Relaxed structures from a DFT study of these cases:
- an O vacancy with added 2 Cl near the interface of SiO2 on Si(001) (model 2)
- an O vacancy near the interface of SiO2 on Si(001) (model 2)

They can include metastable forms and reference structures, such as a clean host or a free molecule. Learned potentials proposed many of the starting structures, and made any amorphous part.

A periodic cell (Cl2H6O83Si167, charge +1, net moment 1 μB), relaxed in r2SCAN:
258
Lattice="12.1738 0 0 0 12.1738 0 0.0833 -0.0539 29.9199" pbc="T T T"
H 12.122 8.177 0.06
Si 9.072 6.951 0.205
Si 7.028 10.749 0.525
O 7.848 7.93 0.65
Si 4.105 5.234 0.658
Si 0.927 0.405 0.82
O 8.604 5.574 0.919
O 3.826 6.779 1.046
H 3.521 1.224 1.089
Si 10.07 3.006 1.097
Si 11.162 7.751 1.092
O 2.032 11.412 1.135
Si 4.903 1.756 1.206
Si 0.033 4.095 1.219
Si 10.902 11.64 1.251
Si 7.305 8.836 1.923
O 2.968 9.083 1.878
Si 6.137 0.046 2.198
Si 8.727 4.583 2.219
Si 1.127 2.325 2.301
Si 4.725 3.746 2.366
Si 3.522 7.632 2.403
Si 2.501 10.549 2.443
Si 9.913 1.141 2.48
Si 12.044 6.059 2.465
Si 10.98 9.65 2.458
Si 6.73 4.253 3.523
Si 5.575 7.978 3.486
Si 7.917 0.646 3.625
Si 9.018 9.172 3.608
Si 4.344 11.478 3.599
Si 2.95 2.986 3.678
Si 1.784 6.656 3.702
Si 10.261 5.441 3.816
Si 0.625 10.205 3.818
Si 11.639 1.795 3.874
Si 6.112 6.103 4.883
Si 3.667 1.138 4.966
Si 7.295 2.457 4.982
Si 2.376 4.815 5.047
Si 9.619 7.331 5.033
Si 4.921 9.687 4.996
Si 8.473 10.973 5.003
Si 0.039 12.084 5.121
Si 10.955 3.634 5.153
Si 1.202 8.408 5.158
Si 5.475 1.799 6.341
Si 4.276 5.45 6.3
Si 1.886 0.532 6.41
Si 9.097 3.004 6.42
Si 7.838 6.674 6.392
Si 11.481 7.86 6.42
Si 3.086 9.063 6.386
Si 6.685 10.326 6.385
Si 10.32 11.512 6.384
Si 0.601 4.24 6.481
Si 9.726 1.156 7.749
Si 4.862 3.625 7.706
Si 3.657 7.241 7.732
Si 6.076 12.145 7.722
Si 1.233 2.362 7.763
Si 8.48 4.843 7.754
Si 12.12 6.059 7.805
Si 7.255 8.498 7.753
Si 10.914 9.701 7.762
Si 2.467 10.881 7.761
Si 7.908 0.527 9.087
Si 11.569 1.735 9.113
Si 3.049 2.996 9.107
Si 6.67 4.209 9.113
Si 10.301 5.421 9.144
Si 1.808 6.681 9.108
Si 5.44 7.883 9.119
Si 9.087 9.082 9.103
Si 0.596 10.304 9.092
Si 4.277 11.523 9.108
Si 7.271 2.329 10.428
Si 2.414 4.835 10.439
Si 3.64 1.146 10.474
Si 10.927 3.556 10.455
Si 6.066 6.061 10.458
Si 9.704 7.282 10.468
Si 1.194 8.51 10.482
Si 4.855 9.713 10.494
Si 8.508 10.893 10.483
Si 12.174 12.087 10.511
Si 5.475 1.709 11.82
Si 9.096 2.878 11.78
Si 0.587 4.199 11.785
Si 4.242 5.434 11.798
Si 7.888 6.686 11.82
Si 11.519 7.905 11.834
Si 3.001 9.162 11.844
Si 1.836 0.523 11.877
Si 6.69 10.313 11.852
Si 10.34 11.444 11.869
Si 8.442 4.75 13.014
Si 4.868 3.563 13.101
Si 12.089 6.036 13.1
Si 3.626 7.305 13.098
Si 9.693 1.072 13.205
Si 1.228 2.394 13.151
Si 7.328 8.525 13.234
Si 10.957 9.661 13.336
Si 6.026 12.076 13.265
Si 2.414 10.904 13.361
Si 6.678 4.19 14.441
Si 10.228 5.323 14.367
Si 1.771 6.663 14.368
Si 11.571 1.741 14.452
Si 3.092 2.965 14.485
Si 5.434 7.929 14.473
Si 7.856 0.483 14.606
Si 9.112 9.17 14.76
Si 0.563 10.329 14.786
Si 4.262 11.467 14.758
Si 2.556 4.917 15.647
Si 9.103 6.96 15.625
Si 6.133 6.09 15.703
Si 7.388 2.439 15.819
Si 10.925 3.557 15.759
Si 1.316 8.346 15.943
Si 3.671 1.235 15.994
Si 12.139 0.122 16.061
Si 4.904 9.551 16.123
Si 8.471 10.986 16.218
O 7.656 6.568 16.284
Si 0.734 4.1 16.783
Si 4.156 5.97 17.053
Si 5.588 1.978 17.193
Si 9.316 2.591 17.196
Si 10.094 0.271 17.302
Si 3.307 8.225 17.333
Si 1.835 0.741 17.401
Cl 10.244 6.266 17.476
Si 12.045 7.526 17.587
Si 6.755 9.947 17.595
O 5.317 3.291 18.122
H 2.2 11.676 18.146
O 6.188 0.844 18.183
O 11.272 8.721 18.327
Si 1.502 2.818 18.522
O 9.103 3.391 18.639
Si 4.253 4.35 18.729
Cl 0.819 6.301 18.936
O 3.036 8.589 18.918
Si 6.075 11.658 19.04
O 2.883 3.53 19.05
Si 7.313 8.397 19.398
O 6.342 7.079 19.5
O 8.904 7.941 19.471
O 9.696 10.352 19.494
Si 10.438 11.794 19.526
Si 10.236 8.86 19.593
O 4.557 11.575 19.609
O 0.434 2.869 19.74
O 12.021 11.729 19.921
O 4.845 4.958 20.104
Si 8.884 3.279 20.252
O 7.114 11.755 20.284
O 7.831 2.088 20.534
Si 3.038 8.428 20.544
H 7.035 9.192 20.615
Si 5.415 6.369 20.656
O 2.316 0.093 20.783
O 9.659 0.324 20.757
O 11.128 8.696 20.899
O 10.31 2.994 20.957
O 8.241 4.584 20.967
O 4.154 7.336 20.985
Si 3.692 11.411 20.965
Si 8.087 0.591 21.087
O 1.573 8.062 21.11
Si 0.754 -0.016 21.215
Si 11.891 2.791 21.186
O 3.401 9.847 21.191
O 0.155 1.362 21.807
O 11.788 6.452 21.831
Si 0.106 7.982 21.784
O 6.307 6.013 21.96
O 0.191 3.924 22.214
O 4.563 11.895 22.221
Si 7.362 4.827 22.328
O 0.706 11.019 22.333
H 7.861 0.457 22.526
O 6.627 3.447 22.778
Si 12.064 5.324 22.944
O 0.085 8.695 23.238
O 8.287 5.272 23.583
Si 12.237 10.277 23.605
O 1.201 5.806 23.727
Si 4.608 0.09 23.791
O 4.966 1.656 23.83
O 10.73 10.838 23.789
O 10.855 5.299 23.993
Si 6.151 2.691 24.137
O 3.156 11.956 24.435
Si 9.462 4.818 24.613
O 5.728 11.438 24.592
O 9.566 3.204 24.731
O 7.36 1.868 24.847
O 8.225 10.696 24.765
O 6.349 8.922 24.938
O 0.976 10.552 24.913
O 3.275 5.213 25.025
O 5.621 6.406 24.96
Si 9.744 11.14 25.04
O 5.574 3.809 25.134
Si 1.691 5.404 25.2
O 9.696 0.576 25.274
Si 6.742 10.437 25.333
Si 8.86 1.95 25.464
Si 4.781 5.144 25.524
Si 2.414 11.017 25.515
O 1.006 3.975 25.59
Si 6.08 7.651 25.881
O 3.334 9.736 25.876
O 9.242 5.492 26.069
O 1.312 6.614 26.211
O 10.333 10.187 26.205
O 2.931 2.469 26.599
O 7.42 7.286 26.709
O 0.471 1.559 26.808
Si 1.389 2.919 26.769
O 4.898 7.958 26.939
O 2.188 11.777 26.919
O 8.784 2.277 27.041
O 6.676 10.576 26.963
O 4.754 5.214 27.14
H 3.636 2.7 27.213
Si 8.307 6.058 27.266
Si 3.751 9.029 27.285
O 12.041 8.509 27.491
Si 1.119 7.441 27.594
Si 11.147 9.88 27.56
Si 0.917 0.244 27.678
O 7.328 4.855 27.759
O 12.023 11.217 27.845
O 2.45 8.315 27.923
O 5.461 2.952 28.078
O 1.106 3.716 28.13
Si 5.798 4.544 28.162
O 5.526 0.328 28.253
O 4.421 10.096 28.316
Si 5.841 10.899 28.345
O 9.276 0.159 28.483
Si 8.887 1.733 28.543
O 9.181 6.611 28.517
O 0.953 6.298 28.75
O 10.013 9.793 28.741
Si 5.88 1.703 29.038
O 1.262 0.764 29.177
O 7.472 1.842 29.314
Si 1.32 4.792 29.294
O 9.905 2.639 29.408
O 5.513 5.134 29.632
Si 9.394 11.095 29.565
O 2.899 4.686 29.723

A periodic cell (Cl2H6O83Si167, charge +1, net moment 1 μB), relaxed in r2SCAN:
258
Lattice="12.1738 0 0 0 12.1738 0 0.0833 -0.0539 29.9199" pbc="T T T"
H 12.143 8.18 0.068
Si 9.083 6.942 0.201
Si 7.029 10.743 0.529
Si 4.13 5.242 0.668
O 7.868 7.923 0.67
Si 0.945 0.399 0.814
O 8.622 5.564 0.92
H 3.536 1.229 1.117
Si 10.079 3 1.085
O 3.881 6.791 1.068
Si 11.175 7.747 1.091
Si 4.923 1.755 1.213
Si 0.043 4.09 1.214
O 2.049 11.411 1.153
Si 10.915 11.634 1.254
Si 7.322 8.839 1.931
O 2.989 9.087 1.902
Si 6.153 0.044 2.207
Si 8.747 4.582 2.224
Si 1.144 2.325 2.296
Si 4.749 3.749 2.372
Si 3.551 7.639 2.42
Si 9.925 1.139 2.478
Si 12.064 6.057 2.462
Si 10.994 9.645 2.464
Si 2.518 10.554 2.461
Si 6.75 4.264 3.534
Si 5.6 7.989 3.518
Si 7.934 0.652 3.634
Si 9.032 9.18 3.627
Si 4.364 11.488 3.618
Si 2.968 2.992 3.678
Si 1.8 6.659 3.711
Si 10.282 5.449 3.821
Si 0.633 10.212 3.834
Si 11.652 1.806 3.869
Si 6.141 6.114 4.903
Si 3.686 1.151 4.979
Si 7.315 2.467 4.991
Si 9.642 7.337 5.043
Si 4.942 9.701 5.02
Si 8.489 10.984 5.022
Si 2.405 4.821 5.053
Si 0.046 12.096 5.126
Si 10.981 3.646 5.158
Si 1.227 8.414 5.168
Si 4.297 5.464 6.317
Si 1.894 0.558 6.411
Si 5.494 1.82 6.354
Si 9.116 3.027 6.425
Si 7.861 6.699 6.419
Si 11.499 7.876 6.438
Si 3.104 9.081 6.41
Si 6.705 10.353 6.417
Si 10.337 11.532 6.405
Si 0.624 4.262 6.487
Si 4.89 3.642 7.728
Si 6.093 0.003 7.75
Si 9.746 1.186 7.76
Si 1.26 2.389 7.772
Si 8.509 4.863 7.77
Si 12.151 6.077 7.819
Si 3.684 7.252 7.752
Si 7.282 8.525 7.784
Si 10.936 9.716 7.783
Si 2.471 10.908 7.768
Si 7.931 0.58 9.11
Si 11.591 1.775 9.115
Si 3.069 3.024 9.126
Si 6.692 4.24 9.136
Si 1.832 6.705 9.13
Si 5.461 7.905 9.144
Si 9.113 9.124 9.143
Si 0.618 10.326 9.116
Si 4.273 11.571 9.116
Si 10.322 5.452 9.161
Si 3.658 1.186 10.51
Si 7.313 2.38 10.469
Si 10.959 3.589 10.469
Si 2.446 4.86 10.464
Si 6.102 6.083 10.491
Si 9.729 7.305 10.493
Si 1.215 8.523 10.509
Si 4.838 9.748 10.479
Si 8.539 10.956 10.509
Si 12.201 12.131 10.507
Si 9.134 2.956 11.831
Si 0.606 4.235 11.804
Si 4.263 5.474 11.831
Si 6.667 10.381 11.8
Si 1.845 0.547 11.903
Si 5.5 1.774 11.852
Si 7.915 6.719 11.861
Si 11.54 7.928 11.86
Si 3.022 9.181 11.874
Si 10.387 11.536 11.891
Si 8.535 4.818 13.114
Si 12.113 6.051 13.138
Si 1.258 2.43 13.168
Si 4.934 3.633 13.154
Si 3.646 7.324 13.153
Si 7.283 8.606 13.163
Si 9.768 1.169 13.266
Si 10.971 9.721 13.307
Si 6.043 12.114 13.255
Si 2.409 10.914 13.383
Si 1.774 6.69 14.412
Si 3.132 2.98 14.488
Si 6.746 4.268 14.514
Si 10.29 5.435 14.515
Si 5.472 7.965 14.491
Si 7.887 0.518 14.588
Si 11.64 1.873 14.573
Si 9.051 9.243 14.593
Si 4.279 11.488 14.747
Si 0.569 10.273 14.808
Si 2.648 4.934 15.648
Si 9.272 7.207 15.704
Si 7.458 2.452 15.813
Si 6.301 6.2 15.783
Si 12.17 0.103 16.04
Si 3.723 1.252 15.99
Si 11.047 3.718 15.979
Si 1.086 8.224 16.055
Si 4.829 9.562 16.114
Si 8.468 10.982 16.157
O 7.799 6.724 16.351
Si 0.924 4.312 17.072
Si 4.244 5.995 17.054
Si 11.101 7.495 17.111
Si 5.656 2.008 17.196
Si 9.363 2.568 17.234
Si 10.121 0.227 17.271
Si 3.199 8.183 17.304
Si 1.883 0.678 17.373
Si 6.712 9.977 17.55
O 5.477 3.386 18.044
H 2.281 11.621 18.105
Cl 10.421 5.805 18.238
O 6.144 0.895 18.262
O 11.062 8.645 18.256
Si 1.645 2.707 18.564
Cl 1.23 5.833 18.578
O 8.983 3.21 18.706
Si 4.332 4.324 18.716
O 3.063 8.555 18.896
O 3.094 3.308 19.04
Si 6.078 11.661 19.044
Si 7.182 8.419 19.368
O 6.231 7.088 19.459
O 8.75 7.959 19.503
O 9.665 10.333 19.549
Si 10.455 11.741 19.494
Si 10.127 8.806 19.572
O 4.573 11.487 19.631
O 0.586 2.79 19.792
O 12.042 11.681 19.884
O 4.862 4.918 20.122
Si 8.89 3.218 20.329
O 7.14 11.75 20.269
Si 2.989 8.363 20.508
H 6.833 9.22 20.566
O 9.701 0.349 20.692
Si 5.379 6.356 20.654
O 2.324 0.051 20.782
O 7.855 2.061 20.78
O 10.382 3.003 20.912
O 11.047 8.588 20.853
O 8.262 4.553 21.008
O 4.092 7.28 21.006
O 1.494 7.956 20.951
Si 3.678 11.331 20.967
Si 8.14 0.512 21.125
Si 11.946 2.741 21.19
O 3.313 9.781 21.191
Si 0.755 12.103 21.193
Si 12.232 7.888 21.69
O 0.141 1.29 21.81
O 11.783 6.346 21.776
O 6.322 6.037 21.937
O 4.559 11.792 22.229
O 0.231 3.841 22.263
Si 7.35 4.837 22.335
O 0.693 10.954 22.3
H 7.973 0.215 22.548
O 6.566 3.491 22.803
Si 12.068 5.265 22.927
O 0.081 8.615 23.148
O 8.269 5.27 23.605
Si 12.233 10.186 23.555
O 1.188 5.783 23.724
Si 4.602 0.043 23.782
O 4.964 1.61 23.792
O 10.729 10.754 23.78
O 10.851 5.264 23.974
Si 6.12 2.671 24.128
O 3.146 11.918 24.426
Si 9.46 4.798 24.604
O 5.722 11.412 24.613
O 9.557 3.181 24.717
O 7.345 1.856 24.827
O 8.222 10.649 24.767
O 6.337 8.89 24.942
O 0.982 10.45 24.867
O 5.621 6.36 24.966
Si 9.744 11.102 25.018
O 3.255 5.208 25.052
O 9.684 0.544 25.227
O 5.514 3.746 25.162
Si 1.669 5.395 25.2
Si 6.738 10.404 25.334
Si 8.85 1.921 25.434
Si 4.764 5.111 25.534
Si 2.397 10.962 25.484
O 0.992 3.966 25.611
Si 6.077 7.613 25.878
O 3.339 9.703 25.871
O 9.259 5.463 26.074
O 1.283 6.61 26.205
O 10.328 10.182 26.215
O 2.921 2.413 26.585
O 7.421 7.255 26.703
O 0.46 1.549 26.825
Si 1.392 2.899 26.771
O 4.899 7.927 26.944
O 2.146 11.729 26.882
O 8.787 2.234 27.019
O 6.68 10.55 26.969
H 3.647 2.689 27.155
O 4.752 5.195 27.152
Si 8.316 6.032 27.259
Si 3.753 9.001 27.279
O 12.036 8.502 27.504
Si 1.111 7.431 27.59
Si 11.139 9.87 27.565
Si 0.911 0.221 27.671
O 7.337 4.829 27.76
O 2.449 8.293 27.922
O 12.005 11.209 27.868
O 5.46 2.936 28.086
O 1.159 3.694 28.146
Si 5.806 4.527 28.163
O 5.521 0.307 28.261
O 4.422 10.07 28.314
Si 5.838 10.878 28.34
O 9.289 0.146 28.493
Si 8.891 1.718 28.529
O 9.18 6.599 28.516
O 0.946 6.285 28.746
O 10.007 9.776 28.753
Si 5.883 1.685 29.036
O 1.289 0.732 29.169
O 7.476 1.823 29.303
Si 1.336 4.789 29.295
O 9.901 2.636 29.398
O 5.53 5.124 29.634
Si 9.399 11.083 29.571
O 2.906 4.715 29.754

A periodic cell (Cl2H6O83Si167, charge +2), relaxed in r2SCAN:
258
Lattice="12.1738 0 0 0 12.1738 0 0.0833 -0.0539 29.9199" pbc="T T T"
H 12.123 8.18 0.058
Si 9.066 6.954 0.206
Si 7.033 10.754 0.53
Si 4.107 5.243 0.655
O 7.846 7.939 0.651
Si 0.928 0.415 0.823
O 8.595 5.583 0.93
O 3.843 6.791 1.047
H 3.522 1.232 1.103
Si 10.066 3.012 1.089
Si 11.159 7.756 1.088
O 2.036 11.423 1.137
Si 4.907 1.761 1.204
Si 0.028 4.099 1.211
Si 10.905 11.648 1.257
Si 7.307 8.844 1.925
O 2.972 9.093 1.881
Si 6.141 0.054 2.199
Si 8.726 4.588 2.222
Si 1.126 2.336 2.3
Si 4.73 3.755 2.363
Si 3.527 7.642 2.401
Si 2.504 10.56 2.442
Si 9.913 1.151 2.48
Si 12.044 6.064 2.458
Si 10.982 9.655 2.458
Si 6.73 4.264 3.527
Si 5.577 7.99 3.49
Si 7.918 0.657 3.625
Si 9.02 9.181 3.609
Si 4.347 11.49 3.6
Si 2.952 2.999 3.673
Si 1.784 6.666 3.696
Si 10.263 5.45 3.815
Si 0.626 10.216 3.818
Si 11.639 1.808 3.873
Si 6.115 6.117 4.886
Si 3.668 1.152 4.963
Si 7.295 2.468 4.983
Si 2.379 4.828 5.043
Si 9.621 7.341 5.032
Si 4.922 9.7 4.998
Si 8.474 10.985 5.002
Si 0.037 12.097 5.118
Si 10.956 3.647 5.153
Si 1.205 8.419 5.155
Si 5.475 1.814 6.34
Si 4.278 5.465 6.299
Si 1.885 0.548 6.404
Si 9.096 3.02 6.419
Si 7.841 6.694 6.396
Si 11.482 7.875 6.417
Si 3.087 9.078 6.385
Si 6.686 10.342 6.387
Si 10.318 11.529 6.383
Si 0.604 4.256 6.476
Si 6.076 -0.012 7.724
Si 4.865 3.641 7.706
Si 3.66 7.257 7.731
Si 9.722 1.174 7.75
Si 1.234 2.378 7.757
Si 8.48 4.859 7.755
Si 12.121 6.075 7.801
Si 7.259 8.521 7.761
Si 10.914 9.718 7.759
Si 2.467 10.899 7.756
Si 7.904 0.551 9.092
Si 11.57 1.755 9.106
Si 3.049 3.011 9.102
Si 6.67 4.227 9.117
Si 10.301 5.441 9.141
Si 1.809 6.7 9.103
Si 5.442 7.9 9.121
Si 9.092 9.113 9.114
Si 0.594 10.324 9.086
Si 4.274 11.541 9.106
Si 7.265 2.35 10.44
Si 10.925 3.574 10.448
Si 2.415 4.853 10.43
Si 3.639 1.165 10.473
Si 6.067 6.078 10.462
Si 9.703 7.302 10.466
Si 1.193 8.531 10.472
Si 4.854 9.732 10.49
Si 8.517 10.931 10.497
Si 12.177 12.111 10.505
Si 5.463 1.73 11.831
Si 9.1 2.902 11.783
Si 0.585 4.22 11.771
Si 4.236 5.453 11.797
Si 7.891 6.706 11.825
Si 11.517 7.934 11.823
Si 2.996 9.183 11.837
Si 6.689 10.338 11.845
Si 1.835 0.538 11.873
Si 10.355 11.498 11.888
Si 8.439 4.764 13.019
Si 1.228 2.418 13.138
Si 4.859 3.591 13.115
Si 12.085 6.057 13.08
Si 3.619 7.326 13.09
Si 9.711 1.131 13.246
Si 7.32 8.55 13.227
Si 10.954 9.691 13.323
Si 6.033 12.096 13.265
Si 2.42 10.923 13.359
Si 6.676 4.198 14.45
Si 10.23 5.364 14.359
Si 1.757 6.682 14.354
Si 11.611 1.809 14.505
Si 3.076 2.961 14.489
Si 5.423 7.948 14.462
Si 7.862 0.503 14.612
Si 9.106 9.222 14.744
Si 0.556 10.359 14.772
Si 4.273 11.472 14.756
Si 2.578 4.95 15.64
Si 9.071 7.016 15.567
Si 6.125 6.108 15.682
Si 7.391 2.448 15.828
Si 10.927 3.653 15.828
Si 1.311 8.374 15.925
Si 3.688 1.237 15.993
Si 12.136 0.137 16.076
Si 4.91 9.558 16.126
Si 8.468 11.013 16.228
O 7.641 6.608 16.252
Si 0.795 4.153 16.872
Si 4.176 5.971 17.057
Si 5.6 1.976 17.207
Si 9.31 2.62 17.216
Si 10.092 0.304 17.318
Si 3.306 8.217 17.314
Si 1.863 0.7 17.392
Cl 10.163 6.339 17.462
Si 12.002 7.507 17.523
Si 6.767 9.943 17.605
O 5.358 3.308 18.114
O 6.133 0.832 18.217
H 2.224 11.662 18.17
Si 1.567 2.743 18.562
O 9.08 3.424 18.646
Cl 0.781 5.921 18.611
O 11.432 8.568 18.553
Si 4.286 4.345 18.737
O 2.994 8.531 18.893
O 2.933 3.491 19.062
Si 6.059 11.633 19.058
Si 7.326 8.403 19.426
O 9.771 10.318 19.383
O 6.333 7.102 19.521
O 8.916 7.937 19.518
Si 10.456 11.783 19.525
O 4.547 11.484 19.627
O 0.474 2.856 19.745
Si 10.257 8.834 19.68
O 12.037 11.732 19.921
O 4.863 4.958 20.107
Si 8.884 3.269 20.262
O 7.105 11.738 20.293
O 7.856 2.055 20.523
Si 2.977 8.377 20.52
H 7.052 9.211 20.634
Si 5.409 6.376 20.673
O 2.324 0.086 20.791
O 9.653 0.242 20.776
O 10.326 2.952 20.914
O 8.253 4.568 20.992
O 4.117 7.315 20.977
O 1.48 7.964 20.971
Si 3.668 11.351 20.981
Si 8.089 0.562 21.099
O 11.046 8.75 21.057
Si 0.762 -0.03 21.23
Si 11.901 2.775 21.188
O 3.284 9.8 21.181
O 0.165 1.353 21.813
O 11.743 6.439 21.82
Si 0.084 7.964 21.804
O 6.309 6.014 21.966
O 0.179 3.923 22.201
O 4.555 11.789 22.237
Si 7.358 4.822 22.346
O 0.708 11.007 22.342
H 7.855 0.447 22.537
O 6.622 3.438 22.769
Si 12.042 5.317 22.942
O 0.194 8.669 23.255
O 8.274 5.267 23.602
Si 0.089 10.253 23.623
O 1.182 5.809 23.712
Si 4.615 0.053 23.794
O 4.981 1.617 23.768
O 10.741 10.774 23.794
O 10.839 5.286 23.992
Si 6.14 2.668 24.121
O 3.164 11.953 24.449
Si 9.453 4.8 24.624
O 5.739 11.421 24.608
O 9.559 3.185 24.714
O 7.35 1.857 24.84
O 8.229 10.66 24.761
O 6.343 8.9 24.937
O 0.985 10.558 24.932
O 3.26 5.224 25.006
O 5.622 6.377 24.953
Si 9.747 11.113 25.035
O 5.531 3.776 25.107
O 9.691 0.554 25.236
Si 1.677 5.41 25.189
Si 6.749 10.41 25.341
Si 8.856 1.928 25.449
Si 4.763 5.123 25.511
Si 2.425 11.019 25.537
O 0.99 3.98 25.578
Si 6.075 7.624 25.876
O 3.342 9.736 25.89
O 9.245 5.465 26.083
O 1.298 6.621 26.198
O 10.331 10.187 26.221
O 2.934 2.494 26.543
O 7.417 7.263 26.701
O 0.475 1.56 26.805
Si 1.391 2.922 26.751
O 4.892 7.932 26.931
O 2.199 11.785 26.936
O 8.792 2.254 27.026
O 6.686 10.555 26.97
O 4.741 5.19 27.126
H 3.631 2.649 27.191
Si 8.3 6.038 27.27
Si 3.757 9.01 27.29
O 12.042 8.511 27.494
Si 1.115 7.438 27.589
Si 11.152 9.882 27.571
Si 0.918 0.249 27.684
O 7.318 4.834 27.752
O 2.452 8.301 27.923
O 12.029 11.218 27.851
O 5.448 2.934 28.073
O 1.131 3.712 28.121
Si 5.786 4.527 28.152
O 5.521 0.31 28.253
O 4.435 10.068 28.326
Si 5.847 10.883 28.349
O 9.285 0.155 28.485
Si 8.887 1.726 28.535
O 9.169 6.599 28.521
O 0.942 6.291 28.739
O 10.022 9.792 28.757
Si 5.876 1.689 29.031
O 1.258 0.777 29.181
O 7.469 1.831 29.299
Si 1.32 4.791 29.286
O 9.896 2.643 29.402
O 5.506 5.129 29.618
Si 9.399 11.097 29.572
O 2.892 4.699 29.736
